DFT results

isolated neutral N–Na atom pair, lowest electronic state identified by scalar-relativistic r2SCAN => excitation energy from the lowest to the next electron configuration found at 0.6 Å 0.60 eV, excitation energy from the lowest to the next electron configuration found at 0.7 Å 0.61 eV, excitation energy from the lowest to the next electron configuration found at 1.3 Å 0.66 eV, excitation energy from the lowest to the next electron configuration found at 1.4 Å 0.36 eV, excitation energy from the lowest to the next electron configuration found at 1.6 Å 0.69 eV, excitation energy from the lowest to the next electron configuration found at 1.8 Å 0.13 eV
isolated neutral Be–K atom pair, lowest electronic state identified by scalar-relativistic r2SCAN => excitation energy from the lowest to the next electron configuration found at 2.4 Å 0.15 eV, excitation energy from the lowest to the next electron configuration found at 2.6 Å 0.08 eV, excitation energy from the lowest to the next electron configuration found at 2.8 Å 0.27 eV, excitation energy from the lowest to the next electron configuration found at 3 Å 0.43 eV
isolated neutral He–Sr atom pair, lowest electronic state identified by scalar-relativistic r2SCAN => excitation energy from the lowest to the next electron configuration found at 0.7 Å 0.58 eV, excitation energy from the lowest to the next electron configuration found at 0.8 Å 0.82 eV, excitation energy from the lowest to the next electron configuration found at 0.9 Å 0.92 eV, excitation energy from the lowest to the next electron configuration found at 1 Å 0.93 eV, excitation energy from the lowest to the next electron configuration found at 1.1 Å 0.92 eV, excitation energy from the lowest to the next electron configuration found at 1.2 Å 0.90 eV
an isolated pair of neutral Y and In atoms, lowest electronic state found by scalar-relativistic r2SCAN => excitation energy from the lowest to the next electron configuration found at 0.8 Å 0.02 eV, excitation energy from the lowest to the next electron configuration found at 0.9 Å 0.02 eV, excitation energy from the lowest to the next electron configuration found at 1 Å 0.02 eV, excitation energy from the lowest to the next electron configuration found at 1.2 Å 0.02 eV, excitation energy from the lowest to the next electron configuration found at 1.3 Å 0.05 eV, excitation energy from the lowest to the next electron configuration found at 1.4 Å 0.07 eV
isolated neutral Tc–Os atom pair, lowest electronic state identified by scalar-relativistic r2SCAN => excitation energy from the lowest to the next electron configuration found at 0.35 Å 0.68 eV, excitation energy from the lowest to the next electron configuration found at 0.4 Å 0.10 eV, excitation energy from the lowest to the next electron configuration found at 0.45 Å 0.15 eV, excitation energy from the lowest to the next electron configuration found at 0.5 Å 0.89 eV, excitation energy from the lowest to the next electron configuration found at 0.6 Å 0.28 eV, excitation energy from the lowest to the next electron configuration found at 0.7 Å 0.28 eV
isolated neutral As–W atom pair, lowest electronic state identified by scalar-relativistic r2SCAN => excitation energy from the lowest to the next electron configuration found at 0.35 Å 0.77 eV, excitation energy from the lowest to the next electron configuration found at 0.4 Å 0.13 eV, excitation energy from the lowest to the next electron configuration found at 0.45 Å 0.29 eV, excitation energy from the lowest to the next electron configuration found at 0.5 Å 0.71 eV, excitation energy from the lowest to the next electron configuration found at 1.1 Å 0.29 eV, excitation energy from the lowest to the next electron configuration found at 1.2 Å 0.47 eV
isolated neutral Sr–W atom pair, lowest electronic state identified by scalar-relativistic r2SCAN => excitation energy from the lowest to the next electron configuration found at 1.5 Å 0.37 eV, excitation energy from the lowest to the next electron configuration found at 1.6 Å 0.68 eV, excitation energy from the lowest to the next electron configuration found at 1.8 Å 0.62 eV, excitation energy from the lowest to the next electron configuration found at 2 Å 0.08 eV, excitation energy from the lowest to the next electron configuration found at 2.2 Å 0.35 eV, excitation energy from the lowest to the next electron configuration found at 2.4 Å 0.14 eV
an isolated pair of neutral He and V atoms, lowest electronic state found by scalar-relativistic r2SCAN => excitation energy from the lowest to the next electron configuration found at 1.5 Å 0.57 eV, excitation energy from the lowest to the next electron configuration found at 1.6 Å 0.47 eV, excitation energy from the lowest to the next electron configuration found at 1.8 Å 0.32 eV, excitation energy from the lowest to the next electron configuration found at 2 Å 0.22 eV, excitation energy from the lowest to the next electron configuration found at 2.2 Å 0.15 eV, excitation energy from the lowest to the next electron configuration found at 2.4 Å 0.10 eV
an isolated pair of neutral Ne and La atoms, lowest electronic state found by scalar-relativistic r2SCAN => excitation energy from the lowest to the next electron configuration found at 1.2 Å 0.09 eV, excitation energy from the lowest to the next electron configuration found at 1.3 Å 0.09 eV, excitation energy from the lowest to the next electron configuration found at 1.4 Å 0.06 eV, excitation energy from the lowest to the next electron configuration found at 1.5 Å 0.05 eV, excitation energy from the lowest to the next electron configuration found at 1.6 Å 0.05 eV, excitation energy from the lowest to the next electron configuration found at 1.8 Å 0.11 eV
isolated neutral Al–Pt atom pair, lowest electronic state identified by scalar-relativistic r2SCAN => excitation energy from the lowest to the next electron configuration found at 0.9 Å 0.98 eV, excitation energy from the lowest to the next electron configuration found at 1 Å 0.03 eV, excitation energy from the lowest to the next electron configuration found at 1.1 Å 0.84 eV
an isolated pair of neutral Ta and Os atoms, lowest electronic state found by scalar-relativistic r2SCAN => excitation energy from the lowest to the next electron configuration found at 1 Å 0.23 eV, excitation energy from the lowest to the next electron configuration found at 1.1 Å 0.20 eV, excitation energy from the lowest to the next electron configuration found at 1.2 Å 0.03 eV, excitation energy from the lowest to the next electron configuration found at 1.3 Å 0.31 eV, excitation energy from the lowest to the next electron configuration found at 1.4 Å 0.61 eV, excitation energy from the lowest to the next electron configuration found at 1.5 Å 0.91 eV
isolated neutral Rb–In atom pair, lowest electronic state identified by scalar-relativistic r2SCAN => excitation energy from the lowest to the next electron configuration found at 0.7 Å 0.70 eV, excitation energy from the lowest to the next electron configuration found at 2 Å 0.97 eV, excitation energy from the lowest to the next electron configuration found at 2.2 Å 0.92 eV, excitation energy from the lowest to the next electron configuration found at 2.4 Å 0.67 eV, excitation energy from the lowest to the next electron configuration found at 2.6 Å 0.39 eV, excitation energy from the lowest to the next electron configuration found at 2.8 Å 0.13 eV
isolated neutral N–Y atom pair, lowest electronic state identified by scalar-relativistic r2SCAN => excitation energy from the lowest to the next electron configuration found at 0.3 Å 0.45 eV, excitation energy from the lowest to the next electron configuration found at 0.35 Å 0.25 eV, excitation energy from the lowest to the next electron configuration found at 0.45 Å 0.97 eV, excitation energy from the lowest to the next electron configuration found at 0.5 Å 0.89 eV, excitation energy from the lowest to the next electron configuration found at 0.6 Å 0.97 eV, excitation energy from the lowest to the next electron configuration found at 0.7 Å 0.55 eV
an isolated pair of neutral Na and Ca atoms, lowest electronic state found by scalar-relativistic r2SCAN => excitation energy from the lowest to the next electron configuration found at 1 Å 0.67 eV, excitation energy from the lowest to the next electron configuration found at 1.1 Å 0.50 eV, excitation energy from the lowest to the next electron configuration found at 1.4 Å 0.05 eV, excitation energy from the lowest to the next electron configuration found at 1.5 Å 0.23 eV, excitation energy from the lowest to the next electron configuration found at 1.6 Å 0.36 eV, excitation energy from the lowest to the next electron configuration found at 1.8 Å 0.50 eV
isolated neutral He–Cr atom pair, lowest electronic state identified by scalar-relativistic r2SCAN => excitation energy from the lowest to the next electron configuration found at 1.2 Å 0.01 eV, excitation energy from the lowest to the next electron configuration found at 1.3 Å 0.25 eV, excitation energy from the lowest to the next electron configuration found at 1.4 Å 0.46 eV, excitation energy from the lowest to the next electron configuration found at 1.5 Å 0.64 eV, excitation energy from the lowest to the next electron configuration found at 1.6 Å 0.79 eV
isolated neutral O–Ga atom pair, lowest electronic state identified by scalar-relativistic r2SCAN => excitation energy from the lowest to the next electron configuration found at 0.125 Å 0.52 eV, excitation energy from the lowest to the next electron configuration found at 0.15 Å 0.12 eV, excitation energy from the lowest to the next electron configuration found at 0.2 Å 0.36 eV, excitation energy from the lowest to the next electron configuration found at 0.25 Å 0.51 eV, excitation energy from the lowest to the next electron configuration found at 0.3 Å 0.77 eV, excitation energy from the lowest to the next electron configuration found at 0.6 Å 0.49 eV
isolated neutral Y–Bi atom pair, lowest electronic state identified by scalar-relativistic r2SCAN => excitation energy from the lowest to the next electron configuration found at 0.8 Å 0.81 eV, excitation energy from the lowest to the next electron configuration found at 0.9 Å 0.79 eV, excitation energy from the lowest to the next electron configuration found at 1 Å 0.77 eV, excitation energy from the lowest to the next electron configuration found at 1.1 Å 0.75 eV, excitation energy from the lowest to the next electron configuration found at 1.2 Å 0.69 eV, excitation energy from the lowest to the next electron configuration found at 1.3 Å 0.08 eV
isolated neutral Co–In atom pair, lowest electronic state identified by scalar-relativistic r2SCAN => excitation energy from the lowest to the next electron configuration found at 0.9 Å 0.32 eV, excitation energy from the lowest to the next electron configuration found at 1 Å 0.56 eV, excitation energy from the lowest to the next electron configuration found at 1.1 Å 0.17 eV, excitation energy from the lowest to the next electron configuration found at 1.2 Å 0.01 eV, excitation energy from the lowest to the next electron configuration found at 1.3 Å 0.50 eV, excitation energy from the lowest to the next electron configuration found at 1.4 Å 0.37 eV
isolated neutral Ti–Ba atom pair, lowest electronic state identified by scalar-relativistic r2SCAN => excitation energy from the lowest to the next electron configuration found at 0.4 Å 0.56 eV, excitation energy from the lowest to the next electron configuration found at 0.45 Å 0.76 eV, excitation energy from the lowest to the next electron configuration found at 0.5 Å 0.67 eV, excitation energy from the lowest to the next electron configuration found at 0.6 Å 0.50 eV, excitation energy from the lowest to the next electron configuration found at 1 Å 0.23 eV, excitation energy from the lowest to the next electron configuration found at 1.1 Å 0.01 eV
isolated neutral Kr–Nb atom pair, lowest electronic state identified by scalar-relativistic r2SCAN => excitation energy from the lowest to the next electron configuration found at 1.6 Å 0.17 eV, excitation energy from the lowest to the next electron configuration found at 1.8 Å 0.57 eV, excitation energy from the lowest to the next electron configuration found at 2 Å 0.70 eV, excitation energy from the lowest to the next electron configuration found at 2.2 Å 0.83 eV, excitation energy from the lowest to the next electron configuration found at 2.4 Å 0.80 eV, excitation energy from the lowest to the next electron configuration found at 2.6 Å 0.58 eV
isolated neutral Ni–Ba atom pair, lowest electronic state identified by scalar-relativistic r2SCAN => excitation energy from the lowest to the next electron configuration found at 0.9 Å 0.97 eV, excitation energy from the lowest to the next electron configuration found at 1.1 Å 0.95 eV, excitation energy from the lowest to the next electron configuration found at 1.2 Å 0.78 eV, excitation energy from the lowest to the next electron configuration found at 1.3 Å 0.66 eV, excitation energy from the lowest to the next electron configuration found at 1.4 Å 0.62 eV, excitation energy from the lowest to the next electron configuration found at 1.5 Å 0.64 eV
isolated neutral I–Os atom pair, lowest electronic state identified by scalar-relativistic r2SCAN => excitation energy from the lowest to the next electron configuration found at 0.4 Å 0.26 eV, excitation energy from the lowest to the next electron configuration found at 0.5 Å 0.43 eV, excitation energy from the lowest to the next electron configuration found at 0.6 Å 0.58 eV, excitation energy from the lowest to the next electron configuration found at 0.7 Å 0.20 eV, excitation energy from the lowest to the next electron configuration found at 1.2 Å 0.04 eV, excitation energy from the lowest to the next electron configuration found at 1.3 Å 0.55 eV
isolated neutral Cr–Ga atom pair, lowest electronic state identified by scalar-relativistic r2SCAN => excitation energy from the lowest to the next electron configuration found at 1.8 Å 0.64 eV, excitation energy from the lowest to the next electron configuration found at 2 Å 0.31 eV, excitation energy from the lowest to the next electron configuration found at 2.2 Å 0.09 eV, excitation energy from the lowest to the next electron configuration found at 2.4 Å 0.14 eV
isolated neutral Cl–Mo atom pair, lowest electronic state identified by scalar-relativistic r2SCAN => excitation energy from the lowest to the next electron configuration found at 1.3 Å 0.14 eV, excitation energy from the lowest to the next electron configuration found at 1.4 Å 0.08 eV, excitation energy from the lowest to the next electron configuration found at 1.5 Å 0.25 eV, excitation energy from the lowest to the next electron configuration found at 1.6 Å 0.49 eV
isolated neutral Se–Hg atom pair, lowest electronic state identified by scalar-relativistic r2SCAN => excitation energy from the lowest to the next electron configuration found at 2 Å 0.96 eV, excitation energy from the lowest to the next electron configuration found at 2.2 Å 0.44 eV, excitation energy from the lowest to the next electron configuration found at 2.4 Å 0.02 eV
an isolated pair of neutral V and Zr atoms, lowest electronic state found by scalar-relativistic r2SCAN => excitation energy from the lowest to the next electron configuration found at 0.25 Å 0.06 eV, excitation energy from the lowest to the next electron configuration found at 0.3 Å 0.73 eV, excitation energy from the lowest to the next electron configuration found at 0.45 Å 0.02 eV, excitation energy from the lowest to the next electron configuration found at 1 Å 0.15 eV, excitation energy from the lowest to the next electron configuration found at 1.1 Å 0.69 eV, excitation energy from the lowest to the next electron configuration found at 1.4 Å 0.53 eV
isolated neutral Na–Al atom pair, lowest electronic state identified by scalar-relativistic r2SCAN => excitation energy from the lowest to the next electron configuration found at 2 Å 0.01 eV, excitation energy from the lowest to the next electron configuration found at 2.2 Å 0.29 eV, excitation energy from the lowest to the next electron configuration found at 2.4 Å 0.51 eV, excitation energy from the lowest to the next electron configuration found at 2.6 Å 0.35 eV
isolated neutral Be–Au atom pair, lowest electronic state identified by scalar-relativistic r2SCAN => excitation energy from the lowest to the next electron configuration found at 0.15 Å 0.55 eV, excitation energy from the lowest to the next electron configuration found at 0.2 Å 0.41 eV, excitation energy from the lowest to the next electron configuration found at 0.25 Å 0.31 eV, excitation energy from the lowest to the next electron configuration found at 0.3 Å 0.03 eV, excitation energy from the lowest to the next electron configuration found at 0.35 Å 0.51 eV, excitation energy from the lowest to the next electron configuration found at 0.4 Å 0.84 eV
an isolated pair of neutral F and Co atoms, lowest electronic state found by scalar-relativistic r2SCAN => excitation energy from the lowest to the next electron configuration found at 0.2 Å 0.43 eV, excitation energy from the lowest to the next electron configuration found at 0.25 Å 0.91 eV, excitation energy from the lowest to the next electron configuration found at 0.35 Å 0.65 eV, excitation energy from the lowest to the next electron configuration found at 0.5 Å 0.81 eV, excitation energy from the lowest to the next electron configuration found at 0.6 Å 0.26 eV, excitation energy from the lowest to the next electron configuration found at 0.7 Å 0.01 eV
an isolated pair of neutral Rh and Sb atoms, lowest electronic state found by scalar-relativistic r2SCAN => excitation energy from the lowest to the next electron configuration found at 1 Å 0.44 eV, excitation energy from the lowest to the next electron configuration found at 1.1 Å 0.05 eV, excitation energy from the lowest to the next electron configuration found at 1.2 Å 0.99 eV, excitation energy from the lowest to the next electron configuration found at 1.3 Å 0.36 eV, excitation energy from the lowest to the next electron configuration found at 1.4 Å 0.32 eV, excitation energy from the lowest to the next electron configuration found at 1.5 Å 0.10 eV
an isolated pair of neutral He and Zn atoms, lowest electronic state found by scalar-relativistic r2SCAN => excitation energy from the lowest to the next electron configuration found at 0.05 Å 0.57 eV, excitation energy from the lowest to the next electron configuration found at 0.07 Å 0.56 eV, excitation energy from the lowest to the next electron configuration found at 0.1 Å 0.50 eV, excitation energy from the lowest to the next electron configuration found at 0.125 Å 0.51 eV, excitation energy from the lowest to the next electron configuration found at 0.15 Å 0.58 eV, excitation energy from the lowest to the next electron configuration found at 0.2 Å 0.58 eV
isolated neutral H–Ta atom pair, lowest electronic state identified by scalar-relativistic r2SCAN => excitation energy from the lowest to the next electron configuration found at 0.7 Å 0.10 eV, excitation energy from the lowest to the next electron configuration found at 0.8 Å 0.09 eV, excitation energy from the lowest to the next electron configuration found at 1 Å 0.04 eV, excitation energy from the lowest to the next electron configuration found at 1.1 Å 0.05 eV, excitation energy from the lowest to the next electron configuration found at 1.2 Å 0.05 eV, excitation energy from the lowest to the next electron configuration found at 1.3 Å 0.28 eV